First-principles data

1. reaction HI* → H* + I* on Ni/Si-terminated NiSi(010) (axes b < a < c): optB88-vdW//rev-vdW-DF2 (remark: not checked against measurements) reaction energy (each species adsorbed separately) -1.59 eV
2. reaction H2* → 2 H* on Ru(0001) precovered with 0.6 cymene per nm², 1.59 nm² cell, cymene: p-cymene: RPBE//rev-vdW-DF2 (remark: not checked against measurements) reaction energy (each species adsorbed separately) -0.57 eV
3. CH2C(O)CHCHCHC* dissociation to CH2C(O)CCHCHC* + H* at the (211) surface of rhodium: optB88-vdW//rev-vdW-DF2 (remark: not checked against measurements) reaction energy (each species adsorbed separately) -0.20 eV
4. reaction NbCp(CO)4* → Nb(cyclo[CCHCHCHCH])(CO)4* + H* on Si-terminated NbSi2(10-12): rev-vdW-DF2 (remark: this method puts whole depositions too far uphill; the surface itself rearranges) reaction energy (each species adsorbed separately) -0.29 eV
5. the reaction HCO* → CO* + H* on Al-terminated Al3Ti(110): rev-vdW-DF2 (remark: not checked against measurements) reaction energy (each species adsorbed separately) -0.03 eV
6. a-TiO2 with a surface OH coverage of 4.1 per nm², reaction [C4H9S]* + Ti(NMe2)4 → NMe2* + [C4H9S]Ti(NMe2)3 (Ti(NMe2)4 = tetrakis(dimethylamido)titanium) at a full inhibitor layer of butanethiol (bound by BuSH + OH* → C4H9S* + H2O; 2.7 per nm²), 1.46 nm² cell: optB88-vdW//r2SCAN+rVV10 (remark: not checked against measurements; in the adsorbed product the ligand only bridges to the surface; one patch of a glass that a learned potential made) reaction energy (from the separated reactants to the adsorbed products) -1.66 eV
7. splitting of SiF2CH3* into CH3* and SiF2* on the NiSi2(111) surface with silicon as the outermost layer: optB88-vdW//rev-vdW-DF2 (remark: not checked against measurements) reaction energy (each species adsorbed separately) 0.26 eV
8. a-ZrO2, reaction Zr-O + NH3 → Zr-NH2 + H-O of one molecule with one Zr-O bond, lowest found in a search over such bonds: rev-vdW-DF2 on r2SCAN+rVV10 geometries (remark: the same calculation in r2SCAN+rVV10 missed its lab check on reaction energies; a learned potential made the glass; the search is unsure in glasses with a metal; the attacked bond doesn't fully break) reaction energy (from the free gas and the empty glass, negative if favourable) -0.06 eV
9. (2×1) Ge(100) with Cl on every dimer atom, one each, etch step (*Ge)2(*GeCl)GeCl + H(g) → (*Ge)(*GeCl)GeHCl + *Ge• (H• breaking the Ge-Ge back bond), 1.28 nm² cell: HSE06-D3(BJ)//r2SCAN+rVV10 with a ωB97M-V cluster correction (remark: not checked against measurements; its electronic state is in doubt) reaction energy (from the separated reactants to the product) -1.01 eV
10. bond-breaking step that turns adsorbed Al(CH2CHCH2)Cl into adsorbed Al(CH2CHCH2) plus chlorine adatom on Al/Ir-terminated IrAl(110): rev-vdW-DF2 (remark: this method puts whole depositions too far uphill) reaction energy (each species adsorbed separately) 0.75 eV
11. amorphous Si3N4 with 4.3 NH2 and 4.3 NH per nm², carrying the product of Ru(chd)(CO)3 → Ru(chd)(CO)2* + CO, reaction Ru(chd)(CO)2* + H2 → Ru(chd)(CO)(H2)* + CO (with the co-reactant's H-H bond parted), 1.16 nm² cell: HSE06-D3(BJ)//r2SCAN+rVV10 (remark: not checked against measurements; its edge-sharing tetrahedra may be unusually reactive; one patch of a glass that a learned potential made; the slab has a lower form) reaction energy (from the separated reactants to the adsorbed products) 1.08 eV, reaction energy (from the separated reactants to the separated products) 1.40 eV, desorption energy of the gaseous product 0.32 eV
12. a-Al2O3 with a surface OH coverage of 7.2 per nm², reaction [C5H5N]* + Mo(CO)6 → [C5H5N]Mo(CO)5* + CO at a full inhibitor layer of pyridine (bound by pyridine → pyridine*; 0.9 per nm²), 1.11 nm² cell: HSE06-D3(BJ)//r2SCAN+rVV10 (remark: not checked against measurements; a product has no bond to the surface, and might desorb; one patch of a glass that a learned potential made; other bonds change too; the slab has a lower form) reaction energy (from the separated reactants to the adsorbed products) 0.38 eV, reaction energy (from the separated reactants to the separated products) 0.71 eV
13. conversion of adsorbed CNH2 to adsorbed NH2 plus an adsorbed C atom on the (131) surface of C54-type TiSi2 (Si/Ti-terminated, a < b < c): rev-vdW-DF2 (remark: not checked against measurements; the surface itself rearranges) reaction energy (each species adsorbed separately) -0.16 eV
14. reaction AlH(iPr-amd)* → Al(iPr-amd)* + H* on Al/Co-terminated CoAl(110), iPr-amd: N,N'-diisopropylacetamidinate: rev-vdW-DF2 (remark: this method puts whole depositions too far uphill) reaction energy (each species adsorbed separately) -0.04 eV
15. amorphous carbon-doped silicon oxide (SiCOH) with a methyl/Si molar ratio of two thirds (represented by Si27C18O45H54), reaction Si-O + H2O → Si-OH + H-O of one molecule with one Si-O bond, at one 1.64 Å bond picked for a low product, with the attacked Si bonded to 3 O and 1 C, and the leaving O to 2 Si at an angle of 140° to the bond: rev-vdW-DF2 on r2SCAN+rVV10 geometries (remark: the same calculation in r2SCAN+rVV10 missed its lab check on reaction energies; the glass is a bond-switching model) reaction energy (from the free gas and the empty glass, negative if favourable) -0.45 eV
16. dissociation of adsorbed SiBr3N(CH3)2 to adsorbed N(CH3)2 and SiBr3 on Si-terminated TiSi(210) (lattice constants b < c < a): r2SCAN+rVV10//rev-vdW-DF2 (remark: not checked against measurements) reaction energy (each species adsorbed separately) -1.04 eV
17. clean W(110), reaction [S]* + Mo(CO)6 → [S]Mo(CO)5* + CO at a full inhibitor layer of benzenethiol (bound by PhSH → C6H5* + S* + ½ H2; 2.0 per nm²), 1.48 nm² cell: optB88-vdW//r2SCAN+rVV10 (remark: not checked against measurements) reaction energy (from the separated reactants to the adsorbed products) -1.31 eV, reaction energy (from the separated reactants to the separated products) 0.25 eV
18. BPSG with an atomic ratio B:P:Si = 3:2:14 (modeled as Si28B6P4O75), reaction P-O + HF → P-F + H-O of one molecule with one P-O bond, lowest found in a search over such bonds: r2SCAN+rVV10 (remark: this method missed its lab check on reaction energies; the glass is a bond-switching model) reaction energy (from the free gas and the empty glass, negative if favourable) -0.76 eV
19. the reaction cyclo[CH2CH2CH2CH2CH]* → cyclo[CH2CH2CH2CHCH]* + H* on Si-terminated HfSi(210) (axes b < c < a): rev-vdW-DF2 (remark: not checked against measurements) reaction energy (each species adsorbed separately) 0.03 eV
20. CHCHCHCHCHC* dissociation to CHCHCCHCHC* + H* at the (0001) surface of cobalt: optB88-vdW//rev-vdW-DF2 (remark: not checked against measurements) reaction energy (each species adsorbed separately) 0.13 eV
21. mixed-dimer (2×4) reconstruction of otherwise bare GaP(001), reaction CH3* + H* → CH4(g) (recombinative desorption) at the two atoms of one dimer (Ga-CH3 and P-H), 2.36 nm² cell: ωB97M-V//r2SCAN+rVV10 (remark: not checked against measurements; the surface rearranged as it relaxed) reaction energy (to the separated products) 0.21 eV, reaction energy (to the adsorbed products, before desorption) 0.06 eV, desorption energy of the gaseous product 0.15 eV
22. bare Cu(111), reaction RuCpEt(CO)2 → Ru(C5H5)Et(CO)* + CO* (RuCpEt(CO)2 = dicarbonyl(cyclopentadienyl)(ethyl)ruthenium), 0.88 nm² cell: RPBE//r2SCAN+rVV10 (remark: not checked against measurements) reaction energy (from the separated reactants to the adsorbed products) 1.58 eV
23. MoO2Cl2* → MoOCl2* + O* on Mo(110) precovered with 6.2 O/nm², 1.12 nm² cell: rev-vdW-DF2 (remark: this method puts whole depositions too far uphill; the layer rearranges into a higher form than its reference, and a lower one may exist; an adsorbed state may be short-lived; it may split as it lands) reaction energy (each species adsorbed separately) 0.02 eV
24. SiHOH* → SiOH* + H* on Ru/Si-terminated RuSi(110) with the CsCl structure: rev-vdW-DF2 (remark: not checked against measurements) reaction energy (each species adsorbed separately) -0.07 eV
25. a-SiO2 with a surface OH coverage of 4.1 per nm², reaction O-[C4H12NSi]* + Mo(NtBu)2(NMe2)2 → O-Mo(NtBu)2(NMe2)* + [C4H12NSi]NMe2 (Mo(NtBu)2(NMe2)2 = bis(tert-butylimido)bis(dimethylamido)molybdenum) at a full inhibitor layer of bis(dimethylamino)dimethylsilane (bound by SiMe2(NMe2)2 + H* → SiC4H12N* + C2H7N; 2.1 per nm²), 1.45 nm² cell: rev-vdW-DF2//r2SCAN+rVV10 (remark: not checked against measurements; one patch of a glass that a learned potential made; the slab has a lower form) reaction energy (from the separated reactants to the adsorbed products) 0.80 eV, reaction energy (from the separated reactants to the separated products) 0.22 eV
26. Ta(NH2)Br2* → Ta(NH2)Br* + Br* on the N-terminated ε-TaN(10-11) surface: rev-vdW-DF2 (remark: this method puts whole depositions too far uphill) reaction energy (each species adsorbed separately) -0.61 eV
27. a-HfO2 with a surface OH coverage of 6.7 per nm², reaction O-H* + HfCp2Cl2 → O-Hf(C5H5)Cl2* + CpH (HfCp2Cl2 = dichlorobis(cyclopentadienyl)hafnium) at a full inhibitor layer of (dimethylamino)trimethylsilane (bound by SiMe3(NMe2) + H* → SiC3H9* + C2H7N; 2.5 per nm²), less one molecule per cell,, 1.19 nm² cell: rev-vdW-DF2//r2SCAN+rVV10 (remark: not checked against measurements; one patch of a glass that a learned potential made; other bonds change too) reaction energy (from the separated reactants to the adsorbed products) 0.13 eV, reaction energy (from the separated reactants to the separated products) -0.32 eV
28. reaction OH* → H* + O* on Si-terminated ZrSi2(021) (axes c < a < b): RPBE//rev-vdW-DF2 (remark: not checked against measurements) reaction energy (each species adsorbed separately) -0.47 eV
29. clean InP(110), reaction Be (adatom) + In (top layer) → Be (top layer) + In (adatom) (an adatom's exchange into the top layer), 1.47 nm² cell: ωB97M-V//r2SCAN+rVV10 (remark: not checked against measurements) reaction energy -1.21 eV
30. surface step AlH(CH3)2F* + RhF5* → Rh(CH3)F5* + AlH(CH3)F* on the Al/Rh-terminated (110) face of RhAl: r2SCAN+rVV10//rev-vdW-DF2 (remark: this method puts whole depositions too far uphill; a pose with a barely broken bond is lower) reaction energy (each species adsorbed separately) 0.83 eV
31. dissociation of adsorbed SiF into adsorbed F and Si on Ir(111): r2SCAN+rVV10//rev-vdW-DF2 (remark: not checked against measurements) reaction energy (each species adsorbed separately) 2.10 eV
32. reaction BC* → B* + C* on Si-terminated tetragonal MoSi2(112): r2SCAN+rVV10//rev-vdW-DF2 (remark: not checked against measurements; the surface itself rearranges; an adsorbed atom has sunk below the surface) reaction energy (each species adsorbed separately) 0.95 eV